An unsupported (0001) film with a thickness of 1.71 nm, made of elemental ruthenium (Ru) (P6₃/mmc) (8 atomic planes, ordered array of 7.9 H adatoms per nm² on the upper surface, at 300 K, current flow in the [112̄0] direction) was studied in RPBE on rescaled r2SCAN geometries (remark: not checked against measurements), where its G_ball/W equals 30.3 G₀/nm, its conductance per unit cross-section in the ballistic limit equals 1.36 ×10¹⁵ S/m², its ballistic conductance per unit area normalised by its bulk value equals 0.949, its σ/σ_bulk (same constant τ) equals 0.742 and its ballistic conductance relative to the clean film along the same crystal direction equals 0.914.
Within PBEsol on rescaled r2SCAN geometries, an unsupported (010) film with a thickness of 0.54 nm, made of platinum monosilicide (PtSi) (Pnma) (3 atomic layers thick, [100] transport direction, T = 300 K) (remark: not checked against measurements) is found to have a Sharvin conductance per unit width with E_F shifted by -0.2 eV of 4.71 G₀/nm, a Sharvin conductance per unit width with E_F shifted by -0.1 eV of 4.06 G₀/nm, a Sharvin conductance per unit width with E_F shifted by +0.1 eV of 3.53 G₀/nm and a Sharvin conductance per unit width with E_F shifted by +0.2 eV of 3.68 G₀/nm.
Within DFT (r2SCAN), an unsupported (110) film with a thickness of 1.05 nm, made of ruthenium monoaluminide (RuAl) (Pm3̄m) (5 atomic planes, ordered array of 7.9 O adatoms per nm² on the upper surface, at 300 K, current flow in the [11̄0] direction) (remark: not checked against measurements; magnetic here, unlike the bulk, perhaps spuriously; functionals differ widely on its moments) is found to have a G_ball/W of 9.68 G₀/nm, a conductance per unit cross-section in the ballistic limit of 0.711 ×10¹⁵ S/m², a ballistic conductance per unit area normalised by its bulk value of 0.522, a σ/σ_bulk (same constant τ) of 0.339, a percentage of ballistic conductance carried by majority-spin electrons of 41 % and a ballistic conductance relative to the clean film along the same crystal direction of 0.776.
An unsupported (101̄0) film with a thickness of 0.76 nm, made of tantalum(III) nitride (TaN) (P6̄m2) (Ta-terminated upper face, dissimilar lower face, 6 atomic layers, I ∥ [12̄10] at 300 K) was studied in RPBE on rescaled r2SCAN geometries (remark: not checked against measurements), where its Sharvin conductance per unit width with E_F shifted by -0.2 eV equals 6.11 G₀/nm, its Sharvin conductance per unit width with E_F shifted by -0.1 eV equals 6.02 G₀/nm, its Sharvin conductance per unit width with E_F shifted by +0.1 eV equals 6.72 G₀/nm and its Sharvin conductance per unit width with E_F shifted by +0.2 eV equals 7.51 G₀/nm.
Within PBEsol on rescaled r2SCAN geometries, an unsupported (100) film with a thickness of 0.45 nm, made of IrAl (Pm3̄m) (3 atomic layers, Al-terminated on both sides, T = 300 K, transport along [011]) (remark: not checked against measurements) is found to have a G_ball/W of 5.52 G₀/nm, a conductance per unit cross-section in the ballistic limit of 0.954 ×10¹⁵ S/m², a ballistic conductance per unit area normalised by its bulk value of 2.97 and a σ/σ_bulk (same constant τ) of 1.96.
A free-standing 0.76 nm thick (100) film of Rh (Fm-3m) (4 atomic layers, with 6.9 O atoms/nm² adsorbed in an ordered layer on the top face, 300 K, current along [011]) was studied in PBEsol on rescaled r2SCAN geometries (remark: not checked against measurements), where its Sharvin conductance per unit width with E_F shifted by -0.2 eV equals 13.5 G₀/nm, its Sharvin conductance per unit width with E_F shifted by -0.1 eV equals 12.3 G₀/nm, its Sharvin conductance per unit width with E_F shifted by +0.1 eV equals 13.9 G₀/nm and its Sharvin conductance per unit width with E_F shifted by +0.2 eV equals 12.4 G₀/nm.
Within PBEsol on rescaled r2SCAN geometries, an unsupported (0001) film with a thickness of 1.73 nm, made of osmium (Os) (P6₃/mmc) (8 atomic layers thick, [11̄00] transport direction, T = 300 K) (remark: not checked against measurements) is found to have a G_ball/W of 29.7 G₀/nm, a conductance per unit cross-section in the ballistic limit of 1.34 ×10¹⁵ S/m², a ballistic conductance per unit area normalised by its bulk value of 1.18 and a σ/σ_bulk (same constant τ) of 1.01.
Within RPBE on rescaled r2SCAN geometries, an unsupported (100) film with a thickness of 0.54 nm, made of copper (Cu) (Fm3̄m) (3 atomic layers thick, [011] transport direction, T = 300 K) (remark: not checked against measurements) is found to have a Sharvin conductance per unit width with E_F shifted by -0.2 eV of 8.43 G₀/nm, a Sharvin conductance per unit width with E_F shifted by -0.1 eV of 8.48 G₀/nm, a Sharvin conductance per unit width with E_F shifted by +0.1 eV of 8.94 G₀/nm and a Sharvin conductance per unit width with E_F shifted by +0.2 eV of 8.95 G₀/nm.